First-principles data

unsupported (101) nanosheet comprising 8 cationic layers of orthorhombic Pca21-HfO₂, biaxially strained by -1.5%, positive and negative faces capped with OH⁻ and H⁺ respectively, 1 of each per 35 Å² cell, polar axis [001] | r²SCAN+rVV10 (remark: not checked against measurements) | change from the bulk in the spacing between cation layers 1 and 2 (counted from the polarization's positive face) -8.8 % | change from the bulk in the spacing between cation layers 2 and 3 (counted from the polarization's positive face) 0.0 % | change from the bulk in the spacing between cation layers 3 and 4 (counted from the polarization's positive face) 0.1 % | change from the bulk in the spacing between cation layers 4 and 5 (counted from the polarization's positive face) 0.2 % | change from the bulk in the spacing between cation layers 5 and 6 (counted from the polarization's positive face) -1.5 % | change from the bulk in the spacing between cation layers 6 and 7 (counted from the polarization's positive face) 4.9 %
(100)-cut slab of θ-Al₂O₃ (C2/m) with 6 cationic layers and vacuum on both sides, indexed on a 11.8 × 2.9 × 5.6 Å cell, 2×1 cell, with 1 × (O replaced by 2 F) on each face per 33 Å² cell | r²SCAN+rVV10 (remark: not checked against measurements) | change from the bulk in the spacing between cation layers 1 and 2 (counted from the surface, mean of both faces) 0.5 % | change from the bulk in the spacing between cation layers 2 and 3 (counted from the surface, mean of both faces) -0.1 % | change from the bulk in the spacing between cation layers 3 and 4 (counted from the surface, mean of both faces) 0.0 %
free-standing Hf₀.₅Zr₀.₅O₂ slab (parent phase: antipolar orthorhombic Pbca, orientation: (211), cation layers: 5), indices defined for lattice constants 10.0, 5.2, 5.1 Å, hafnium and zirconium occupying alternate planes, double-sided adsorption with 4 H₂O per side in a 90 Å² cell | r²SCAN+rVV10 (remark: not checked against measurements; sensitive to the arrangement of H) | change from the bulk in the spacing between cation layers 1 and 2 (counted from the face with the higher vacuum level) 0.6 % | change from the bulk in the spacing between cation layers 2 and 3 (counted from the face with the higher vacuum level) 0.1 % | change from the bulk in the spacing between cation layers 3 and 4 (counted from the face with the higher vacuum level) 0.1 % | change from the bulk in the spacing between cation layers 4 and 5 (counted from the face with the higher vacuum level) -0.3 %
isolated slab with 6 metal-atom layers built from bulk P21/c ZrO₂ in the (110) orientation, pristine surface | r²SCAN+rVV10 (remark: this method missed its lab check) | change from the bulk in the spacing between cation layers 1 and 2 (counted from the surface, mean of both faces) -17.6 % | change from the bulk in the spacing between cation layers 2 and 3 (counted from the surface, mean of both faces) 8.7 % | change from the bulk in the spacing between cation layers 3 and 4 (counted from the surface, mean of both faces) -8.9 %
free-standing rutile (P42/mnm) SnO₂(100) slab with 6 cation layers, 2×1 cell, with 1 × (O replaced by 2 Cl) on each face per 30 Å² cell | r²SCAN+rVV10 (remark: not checked against measurements) | change from the bulk in the spacing between cation layers 1 and 2 (counted from the surface, mean of both faces) 0.7 % | change from the bulk in the spacing between cation layers 2 and 3 (counted from the surface, mean of both faces) 0.4 % | change from the bulk in the spacing between cation layers 3 and 4 (counted from the surface, mean of both faces) 0.2 %
free-standing rutile (P42/mnm) TiO₂(100) slab with 2 cation layers, pristine surface | r²SCAN+rVV10 (remark: this method missed its lab check; the film left that phase as it relaxed, and what it became depends on the search) | change from the bulk in the spacing between cation layers 1 and 2 (counted from the surface, mean of both faces) -13.6 %
free-standing fluorite-type CeO₂ (Fm-3m) nanosheet with (110) faces and 4 cation layers, pristine surface | r²SCAN+rVV10 (remark: this method missed its lab check) | change from the bulk in the spacing between cation layers 1 and 2 (counted from the surface, mean of both faces) -16.6 % | change from the bulk in the spacing between cation layers 2 and 3 (counted from the surface, mean of both faces) 13.6 %